[r²SCAN+rVV10] Al4Ga3N7 in C2/m, no. 12, neutral aluminum-site vacancy (VAl) (site 1 of 2), 42-atom host supercell, chemical potentials taken from the elemental phases (remark: doubtful: it includes the strain energy of another functional's geometry): formation energy = 7.8 eV
[LDA] Zn3Mg2S2Te3 in Cm, no. 8, neutral zinc-site vacancy (VZn) (site 2 of 3), 30-atom supercell (remark: doubtful: the moment doesn't fit the electron count, so bands are partly filled on this k-mesh): calculated widest gap near the Fermi level = 1.468 eV, calculated gap between filled and empty levels = 0.000 eV
[r²SCAN] WNb, (111) surface slab, ~7 Å thick, outermost Nb replaced by V: net magnetic moment = 0.7 μB per atom
[SOGGA] Pd7Ag5 in Pmm2, neutral Ag vacancy (next to 5 Ag and 7 Pd), 36-atom cell: density of states within about 0.4 eV of the Fermi level = 0.949 states/eV per atom
[HSE06] NiCu3Te4 in P-43m, no. 215: volume = 24 Å³ per atom
[r²SCAN] CdO in I4/mcm, no. 140, nitrogen on the oxygen site (NO), sublattice concentration 1/16: substitution energy = 4.8 eV
[PBEsol] Ag2Sc2Sr2Te3Se3 in Amm2, no. 38: formation energy = -1.2 eV per atom
[LDA] Sn2Sc6Si(10-10) slab in P-62m, no. 189, 13.3 Å slab: density of states within about 0.2 eV of the Fermi level = 1.641 states/eV per atom
[PBEsol] Ta4FeRh in P4/mcc, (101) surface, 7.8 Å film: work function = 4.4 eV
[r²SCAN] NbTaK2O6 in Cm, no. 8, zirconium on the niobium site (ZrNb), sublattice concentration 1/4: substitution energy = 0.5 eV
[r²SCAN] Ni6Y2B(111) slab in Fm-3m, no. 225, 17.8 Å slab: work function = 3.8 eV
[PBEsol] AuSrAs in P-6m2, no. 187, copper on the gold site (CuAu) (site 2 of 2), sublattice concentration 1/12: density of states within about 0.4 eV of the Fermi level = 0.182 states/eV per atom
[HSE06] TaH2, (111) surface slab, film thickness ~10 Å: calculated band gap = 0.0 eV
[BEEF-vdW] Zr3PdZn8 in Cm, neutral Zr vacancy (next to 3 Pd, 12 Zn and 1 Zr), 36-atom cell, from the pure elements (remark: doubtful: it includes the strain energy of another functional's geometry): formation energy = 2.1 eV
[HSE06] Ir5W4Mg(110) slab in P4/mmm, no. 123, 5.9 Å slab: calculated band gap = 0.0 eV
[r²SCAN+SOC] AgPtF6 in R-3, no. 148, oxygen on the fluorine site (OF), sublattice concentration 1/24: density of states within about 0.4 eV of the Fermi level = 0.600 states/eV per atom
[MACE-MPA-0 (machine-learned potential)] TiSi3O8 in Immm, no. 71: volume = 9 Å³ per atom
[SevenNet-0 (machine-learned potential)] InPtSr in P-62m, no. 189: elastic constant C44 = 24.23 GPa, Poisson's ratio (Hill average) = 0.371, longitudinal speed of sound in a polycrystal = 3.248 km/s, transverse speed of sound in a polycrystal = 1.469 km/s, elastic Debye temperature = 168.9 K
[HSE06+D3(BJ)] ordered Si0.75Ge0.25S in Cm, no. 8: calculated band gap = 0.6 eV
[r²SCAN] Cr2SrK2O8 in R-3m, no. 166, neutral oxygen-site vacancy (VO) (2-fold site), 52-atom supercell (remark: doubtful: differences from other cells or methods may come from unequal k-meshes, smearings or other settings): largest spin moment on one atom = 1.368 μB
[vdW-DF2] ZrNbMo in Imma, neutral Mo-on-Zr antisite, 36-atom cell: density of states within about 0.4 eV of the Fermi level = 0.989 states/eV per atom
[PET-OMat-S (machine-learned potential)] AlZr6As2 in P-62m, no. 189: lowest optical phonon at the zone centre (negative if imaginary) = 80.52 cm⁻¹
[r²SCAN] Fe2CoPt9 in P4/mmm, neutral Co vacancy, 48-atom cell (remark: not the ground state; doubtful): net spin moment of the cell = 46.23 μB
[r²SCAN] AuSb(110) slab in Fm-3m, no. 225, 6.0 Å slab (remark: doubtful): work function = 4.6 eV
[HSE06] ZnPd2Fe, (110) surface slab, film thickness ~8 Å: calculated band gap = 0.0 eV
[PBEsol+DMFT] MoTlOI4 in C2, sheet, 2 layers (remark: not the ground state): calculated band gap = 0.4 eV
[r²SCAN] HfZrMoIr in F-43m, (110) surface, 6.9 Å film: calculated band gap = 0.0 eV
[vdW-DF-cx] AlGa2P3(010) slab in Cc, no. 9, 11.6 Å slab: ionization potential = 5.5 eV
[r²SCAN] Nb5C2(110) slab in C2/c, no. 15, 10.0 Å slab: surface energy = 2.8 J/m²
[LDA] Zr8CO3 in C2/m, no. 12: density of states within about 0.4 eV of the Fermi level = 0.701 states/eV per atom
[HSE06] MoNb2Ti(110) slab in Fm-3m, no. 225, 11.3 Å slab: work function = 4.6 eV
[r²SCAN+D3(BJ)] MoWSSe2Te in P3m1, no. 156, neutral antisite sulfur on the tungsten sublattice (SW) (next to 6 Se), 48-atom host supercell, chemical potentials taken from the elemental phases: formation energy = 5.5 eV